Calculated properties

| compound | space group | method | energy of formation [eV per atom] |
|---|---|---|---|
| Ba6AgN2 | #12 | r2SCAN+rVV10 | -0.41 |
| ScZr2 | #12 | r2SCAN | 0.00 |
| C8H16N6NiO4 | #14 | r2SCAN+rVV10 | -0.33 |
| ordered Mg0.5Cd0.5CoF4 | #65 | r2SCAN+U | -2.75 |
| CaZnP2O7 | #14 | r2SCAN | -2.60 |
| MgRh2Al | #123 | r2SCAN | -0.88 |
| W2Ir3Zn | P4/mmm | r2SCAN | -0.32 |
| Mg2PdAu2 | #12 | r2SCAN | -0.55 |
| SrCrO3 | P21/m | r2SCAN+U | -2.63 |
| ZrPd6Pt2 | #12 | r2SCAN | -0.45 |
| La5Pd2Sn | #140 | r2SCAN | -0.69 |
| Ru2FeSi | P4/mmm | r2SCAN | -0.42 |
| CaSn2Te4 | #63 | r2SCAN+rVV10 | -0.64 |
| Cu6Au8Ga | #148 | r2SCAN | 0.01 |
| LiBi4Nb3O14 | #15 | r2SCAN | -2.20 |
| KTe2F9 | #2 | r2SCAN+rVV10 | -2.48 |